We ran DFT (PBEsol) on Li2TaNbO6 (Amm2) and found that its polycrystalline transverse sound velocity is 2.010 km s⁻¹ and its Debye temperature (elastic) is 281.0 K. When Y2SiMoO8 (#82) is calculated with r2SCAN meta-GGA, the static dielectric constant ε0 is 15.6. When antiperovskite Mg3NAs (at 2.5 GPa) is calculated with LAK, the atomic volume is 14.5 Å³/atom. When SrMgAl2 (R3m) is calculated with HSE06 hybrid DFT, the calculated band gap is 0.00 eV. When molybdenum vanadium carbide (Mo2VC) (#194) is calculated with r2SCAN meta-GGA, the formation energy per atom is 0.02 eV/atom. When Zn2STe (P3m1) (-2.4% biaxial strain in the (11-20) plane) is calculated with PET-OMat-S (machine-learned potential), the atomic volume is 24.1 Å³/atom. When ordered Cd0.25Hg0.25Zn0.5S (#8) (at 2 GPa) is calculated with DFT (PBEsol), the lowest optical phonon frequency at Γ (imaginary shown as negative) is 25.16 cm-1. We ran DFT (PBEsol) on YNi2SiP (#107) and found that its formation energy per atom is -1.06 eV/atom. We ran r2SCAN meta-GGA on CdIn2PbO6 (R3) and found that its D_calc is 8.046 g/cm^3, its average nearest-neighbor distance is 2.147 Å, its lattice parameter a is 5.598 Å, its unit cell dimension c is 14.72 Å and its mean In-site bond distance (CN = 6) is 2.191 Å. When intermetallic Y2Rh2Cu (#71) is calculated with DFT (PBEsol), the Debye temperature (elastic) is 270.9 K. When intermetallic CaHgNi4 (#216) is calculated with r2SCAN meta-GGA (remark: doubtful: the cells may be in different spin or electronic states, so their differences needn't come from the stated change), the average nearest-neighbor distance is 2.602 Å, the lattice parameter a is 6.983 Å and the mean Hg-site bond distance (CN = 16) is 2.926 Å. We ran HSE06 hybrid DFT on aluminum gallium telluride (AlGaTe3) (#9) (ε_biax = -1% in the (100) plane) and found that its lowest optical phonon frequency at Γ (imaginary shown as negative) is 37.70 cm-1.